Computed values

Co3Ni3PdZn (P4mm), (110) biaxial strain, ε = -1% by GGA-PBEsol -> calculated bandgap 0.0 eV